Computed values

tetragonal NdFeTe3 (P4/nmm, no. 129)
functional: r2SCAN+rVV10
remark: 4f moments left out
maximum local magnetic moment: 3.18 μ_B
magnetisation μ0M: 0.00 T
magnitude of the spin polarisation P at the Fermi energy: 0.00 %
E(lowest non-FM order) − E(FM): -272 meV per magnetic atom

Li6MgF8 (Fm-3m)
functional: DFT (r2SCAN)
magnetization M: 0.0 Bohr magnetons per atom

elpasolite Cs2NaEuF6, (210) slab
functional: r2SCAN+rVV10
γ_surf: 0.5 J/m^2

rhombohedral Ni3SnTe4 (R3m, no. 160)
functional: r2SCAN+rVV10
magnetization M: 0.0 Bohr magnetons per atom

orthorhombic Lu2MnO4 (Cccm, no. 66)
functional: r2SCAN+U
magnetization M: 0.0 Bohr magnetons per atom

hexagonal Cu5FeSc6O13 (P-6m2, no. 187)
functional: r2SCAN+U
maximum local magnetic moment: 3.76 μ_B
magnetisation μ0M: 0.00 T
E(lowest non-FM order) − E(FM): -259 meV per magnetic atom

trigonal Fe2Al (P-3m1, no. 164)
functional: r2SCAN+rVV10
mean atomic volume: 12 Å3/atom

rhombohedral InAl(BO3)2 (R-3, no. 148)
functional: r2SCAN, Reuss's bound at 300 K
r2SCAN Reuss-averaged bulk modulus at 300 K: 183.8 GPa

monoclinic CuGe2O5 (P2/m, no. 10)
functional: DFT (r2SCAN)
maximum local magnetic moment: 0.61 μ_B
magnetisation μ0M: 0.00 T
E(lowest non-FM order) − E(FM): -41.9 meV per magnetic atom

trigonal TaC2O6 (P-3, no. 147)
functional: r2SCAN+rVV10
mean atomic volume: 18 Å3/atom

trigonal Co3Ni3C (P-31m, no. 162)
functional: DFT (r2SCAN)
remark: the magnetic order is undecided
magnetization M: 0.0 Bohr magnetons per atom

monoclinic YIn3O3 (P21/m, no. 11)
functional: DFT (r2SCAN)
mean atomic volume: 20 Å3/atom

tetragonal BaSi2 (barium silicide) (P42/nmc, no. 137)
functional: LAK
formation energy per atom: -0.3 eV/atom
measured: BaSi2 (Pnma): formation enthalpy -36.6 kcal/mol (298 K)

tetragonal Rb2SrTc2O5F2 (I4/mmm, no. 139)
functional: DFT (r2SCAN)
shear elastic modulus: 40 GPa
Young's modulus of elasticity: 104 GPa

trigonal Al2IrO6 (P-31c, no. 163)
functional: DFT (r2SCAN)
remark: the magnetic order is undecided
maximum local magnetic moment: 0.95 μ_B
magnetisation μ0M: 0.00 T

cubic VNiB (F-43m, no. 216)
functional: DFT (r2SCAN)
mass density: 6.39 g cm⁻³
energy relative to competing phases: 428 meV atom⁻¹
cohesive energy: 5.36 eV/atom
total DOS at the Fermi energy: 0.96 per eV per atom

tetragonal LiMnSb (P4/nmm, no. 129)
functional: r2SCAN+rVV10
mass density: 4.94 g cm⁻³
energy relative to competing phases: -63 meV atom⁻¹
cohesive energy: 3.12 eV/atom

triclinic PtGeO3 (P-1, no. 2)
functional: DFT (r2SCAN)
mass density: 9.99 g cm⁻³
energy relative to competing phases: 64 meV atom⁻¹
cohesive energy: 4.84 eV/atom
total DOS at the Fermi energy: 0.16 per eV per atom

monoclinic Y3NiO6 (P2/m, no. 10)
functional: r2SCAN+U
maximum local magnetic moment: 0.94 μ_B
magnetisation μ0M: 0.00 T
E(lowest non-FM order) − E(FM): -1 meV per magnetic atom

I-copper tungsten sulfide
functional: r2SCAN+D4
mean atomic volume: 21 Å3/atom

monoclinic TiV2C3 (C2/m, no. 12)
functional: DFT (r2SCAN)
formation energy per atom: -0.7 eV/atom

Cu4PtO5 (Cccm)
functional: r2SCAN+U+rVV10
formation energy per atom: -0.8 eV/atom

hexagonal TiCrGe (P-62m, no. 189)
functional: DFT (PBEsol)
maximum local magnetic moment: 1.19 μ_B
magnetisation μ0M: 0.31 T
magnitude of the spin polarisation P at the Fermi energy: 72 %
E(lowest non-FM order) − E(FM): 29 meV per magnetic atom

Co4CuC4 (R3m)
functional: DFT (r2SCAN)
mean atomic volume: 10 Å3/atom